- amorphous InGaZnO4 of low density (5.53 g/cm³), Zn atom (bonded to 4 O; to 5 O without the defect; 3.46 Å from the defect) at interstitial H (charge -1; as H on metal; nearest metals In at 1.8 Å, In at 2.3 Å, Ga at 3.2 Å, Zn at 3.5 Å and Ga at 3.5 Å): LAK on r2SCAN geometries (remark: such values missed their lab check; a learned potential made the glass; usually not the lowest form at this charge) ⁶⁷Zn quadrupole coupling constant (C_Q) -15.4 MHz
- an isolated pair of neutral C and Rb atoms, lowest electronic state found, spin-unrestricted: scalar-relativistic Hartree-Fock (remark: unlike r2SCAN's) twice the total spin projection (2S_z) at 1.8 Å 3
- gas-phase reaction Ti(NMe2)(OiPr)3 → Ti(OiPr)3 + NMe2: a collision-limit estimate on ωB97M-V//PBE0-D3(BJ) (remark: not checked against measurements) log10 of an upper bound on the high-pressure rate constant in s⁻¹ at 200 °C -10.2, log10 of an upper bound on the high-pressure rate constant in s⁻¹ at 300 °C -4.7, log10 of an upper bound on the high-pressure rate constant in s⁻¹ at 400 °C -0.9
- vapor-phase conversion of MoCl₅ to Mo((CH₃)₃CNH)Cl₄ by protonolysis with (CH₃)₃CNH₂ (byproduct HCl): transition-state theory with Eckart tunneling on ωB97M-V//ωB97X-D3(BJ) (remark: this method missed its lab check on rates) log10 of the ratio of reaction rate to collision rate at 100 °C in the high-pressure limit -8.7, log10 of the ratio of reaction rate to collision rate at 200 °C in the high-pressure limit -8.2, log10 of the ratio of reaction rate to collision rate at 300 °C in the high-pressure limit -7.9, log10 of the ratio of reaction rate to collision rate at 400 °C in the high-pressure limit -7.6
- Ta2C [P-3m1], Si migration by the vacancy mechanism, on Ta's site, paired with a vacancy of Ta, rich limits set by the pure elements or spontaneous vacancies, ignoring other compounds: optB86b-vdW on r2SCAN geometries (remark: the same calculation in r2SCAN missed its lab check; diffusion in real samples may be far faster) activation energy for diffusion including vacancy formation in the tantalum-rich limit 7.99 eV, activation energy for diffusion including vacancy formation in the carbon-rich limit 6.99 eV
- adsorbate-free wurtzite ZnO(101̄0), reaction ZnCl2(CO)* + CO(g) → ZnCl2(CO)2* at a top Zn atom (originally bonded to 3 O), periodic surface cell, 1.34 nm² in area: rev-vdW-DF2//r2SCAN+rVV10 (remark: not checked against measurements; a state may be metastable) ΔE of ligand uptake -0.26 eV
- beta-Ga2O3 [C2/m], S on O's site, charge +2, on the O site with 3 Ga at 1.84 to 1.94 Å, atom: O with 1 S at 1.69 Å and 2 Ga at 1.95 to 2.19 Å, 1.7 Å from the defect: HSE06 ΔSCF on r2SCAN geometries (remark: such values missed their lab check) O 1s XPS chemical shift vs. the equivalent site in the defect-free crystal 2.60 eV, O 1s core-level binding energy shift relative to the average over O sites in the perfect crystal 2.37 eV
- amorphous indium gallium zinc oxide with an atomic ratio of In:Ga:Zn = 1:4:1, O atom (bonded to 3 Ga; 2.84 Å from the defect) at an O vacancy holding one H (charge +1; as H on metal; the missing O was bonded to 3 Ga; nearest metals Ga at 1.8 Å, Ga at 2.0 Å, Ga at 2.1 Å, Ga at 2.8 Å and Ga at 3.4 Å): LAK on r2SCAN geometries (remark: such values missed their lab check; a learned potential made the glass) NQCC C_Q for ¹⁷O 5.45 MHz
- Ti(NMe2)4 adsorbed on hydroxylated hexagonal La2O3(0001), with 10.0 OH per nm², non-dissociative adsorption, θ = 0.83 nm⁻²: r2SCAN+rVV10 (remark: not checked against measurements; one of several forms of this termination; the surface is metastable, as it has a lower form) energy of adsorption, negative when adsorption is favorable -1.26 eV
- zinc-blende InAs [F4̄3m], As vacancy, net charge +3 per defect, number density 1 x 10^20/cm^3, scattering by free charge carriers excluded: PBEsol (partly with r2SCAN force constants) + T-matrix and Boltzmann transport (remark: the same calculation in r2SCAN missed its lab check on dopants that give free carriers; the defect's scattering is probably a little low; the host's gap nearly or wholly closes in this functional; a lower structure may have been missed; this charge state may not be the stable one) relative decrease in lattice thermal conductivity κL at 300 K 65 %, additional thermal resistivity at 300 K 89 m K/kW
- amorphous indium gallium zinc oxide with an atomic ratio of In:Ga:Zn = 3:1:2, O atom (bonded to 2 In and 1 Zn; to 3 In and 1 Zn without the defect; 2.57 Å from the defect) at an O vacancy holding one H (charge -1; as H on metal; the missing O was bonded to 2 In and 1 Ga; nearest metals Ga at 1.8 Å, In at 2.2 Å, In at 2.4 Å, Ga at 3.4 Å and Zn at 3.5 Å): DFT-r2SCAN (remark: such values missed their lab check; a learned potential made the glass; it may ionize in a larger cell; metals trap two of the electrons, and in HSE06 such forms are almost never as stable as charge +1) NQCC C_Q for ¹⁷O 4.59 MHz, EFG tensor asymmetry 0.16
- an extra Cu atom in hydrogenated amorphous silicon carbonitride (SiCN:H) with 21% H, charge 0, mean over cells: DFT-r2SCAN (remark: the glass is a bond-switching model; charge or spin leaves the guest in some cells; the guest binds to a flaw of the glass in some cells) q_Bader(Cu) at the starting point of migration 0.24 e, total spin moment at the initial state (IS) of the hop 1 μB, Cu nearest-neighbor distance before migration 1.60 Å, initial-state strain energy of the glass matrix for migration 0.32 eV
- the reaction RuF5* + Al* → RuF4* + AlF* on Al-terminated RuAl(100): r2SCAN+rVV10//rev-vdW-DF2 (remark: the same calculation in rev-vdW-DF2 missed its lab check; the saddle is only one stage's, and another may be higher; DFT didn't follow the whole path) activation energy relative to the separately adsorbed reactants 0.42 eV
- Na + Cs system (two neutral atoms in free space), lowest-lying state found, classical elastic scattering, repulsive part of the interaction, Na initially at rest, vs. Cs lab kinetic energy: scalar-relativistic r2SCAN (remark: not checked against measurements) nuclear stopping cross section at 678 eV 677 eV Å², nuclear stopping cross section at 2034 eV 1160 eV Å², nuclear stopping cross section at 6781 eV 1930 eV Å²
- LiF(100), reaction Li(HCOO)* → Li vacancy + Li(HCOO)(g) at a top Li atom (originally bonded to 5 F), periodic surface cell, 1.18 nm² in area: r2SCAN+rVV10 (remark: not checked against measurements) E_des(etch product) 3.15 eV
- SrPd2P2 [I4/mmm], r2SCAN structure: r2SCAN + Boltzmann transport with a constant relaxation time (remark: this method missed its lab check on Hall coefficients for a constant mean free path; the mean Hall coefficient's sign depends on the scattering that is assumed) ordinary Hall coefficient R0 at 295 K in a weak field parallel to a (negative for electron-like carriers) -0.423 ×10⁻¹⁰ m³/C, 295 K low-field ordinary Hall coefficient (B along c, electrons negative, holes positive) 0.306 ×10⁻¹⁰ m³/C, directionally averaged low-field Hall coefficient R0 at T = 295 K -0.180 ×10⁻¹⁰ m³/C
- otherwise H-saturated Si(001)(2×1), reaction AsH2* + H* → AsH* + H2(g) (elimination from an adsorbed fragment; the group's H leaves with the other site's H) at neighbouring atoms of two dimers in one row (Ge-AsH2 and Ge-H), slab model with a 2.36 nm² lateral cell: rev-vdW-DF2//r2SCAN+rVV10 (remark: not checked against measurements) reaction energy to the separated products 0.80 eV
- transition state in the aqueous cleavage of the Si-C bond of Si(OSiH3)3-CH3 (a cluster model of a low-k organosilicate) by F⁻ with NH4⁺, 3 further explicit waters, etchant at 1 mol/L, its parts already together, direct path with no adduct; at this point: Si-F forms, Si-C breaks and H transfer: ωB97M-V/SMD//B3LYP-D4 Wiberg bond index of the Si–C bond to the leaving group 0.32, IAO atomic charge at the Si centre 1.88 e, IAO partial charge of the leaving carbon atom -0.89 e, Wiberg bond index (WBI) for the incipient Si–F bond 0.45
- (1̄11) facet of monoclinic HfO₂ hydroxylated to 2.3 terminal and 2.3 bridging OH sites per nm², band of the scissor of CH2 bonded to C and S (one mode per cell) at the reacting site after the step OH* + EtSH → SEt* + H2O, computational cell 1.3 nm² in area: rev-vdW-DF2 (remark: such values missed their lab check in r2SCAN+rVV10; the product may have lower forms) ω_harm 1420 1/cm
- a-Ta₂O₅ surface, OH coverage 4.7 nm⁻², reaction O-H* + TaCl5 → O-TaCl4* + HCl (first ligand exchange), slab model with a 1.27 nm² lateral cell: transition-state theory on HSE06-D3(BJ)//r2SCAN+rVV10 (remark: r2SCAN+rVV10 missed its lab check on barriers; one patch of a glass that a learned potential made; other bonds change too; the products lie above the transition state) log10 of the rate coefficient in s⁻¹ for crossing the barrier out of the adsorbed state at 100 °C 7.9, log10 of the rate coefficient in s⁻¹ for crossing the barrier out of the adsorbed state at 200 °C 9.1, log10 of the rate coefficient in s⁻¹ for crossing the barrier out of the adsorbed state at 300 °C 9.9, log10 of the rate coefficient in s⁻¹ for crossing the barrier out of the adsorbed state at 400 °C 10.5
- CoAl [Pm-3m], in tension along [111], other stresses relaxed: RPBE σ_true at 1% tensile strain 3.07 GPa, σ_true at 2.5% tensile strain 7.14 GPa, σ_true at 5% tensile strain 12.7 GPa, σ_true at 7.5% tensile strain 17.0 GPa, σ_true at 10% tensile strain 20.1 GPa, σ_true at 12.5% tensile strain 22.5 GPa
- HF adsorbed on a clean amorphous Al₂O₃ surface, coverage 0.90 per nm², reacted: split into F (on Al) and H (on O), 1 F-H bond opened: ωB97M-V//r2SCAN+rVV10 (remark: not checked against measurements; one small patch, and a learned potential made the glass; other products may be lower) energy of reactive adsorption from the gas phase, negative for exothermic adsorption -2.55 eV
- *CHOH → *CH + *OH on the Si-terminated (110) facet of Mo₃Si: harmonic transition-state theory on optB88-vdW//rev-vdW-DF2 (remark: the same calculation in rev-vdW-DF2 missed its lab check on barriers) log10 of the rate constant of the forward reaction in s⁻¹ at 200 °C 9.8, log10 of the rate constant of the forward reaction in s⁻¹ at 300 °C 10.5, log10 of the rate constant of the forward reaction in s⁻¹ at 400 °C 10.9, lg(k_rev/s⁻¹) at 300 °C, site-normalised, unit coverages -0.1
- dissociation of TiF(OH) into Ti(OH) and F in the gas phase: r2SCAN-D4//ωB97X-D3(BJ) (remark: not checked against measurements; a ground state's spin is unsure) bond dissociation energy D_0 6.60 eV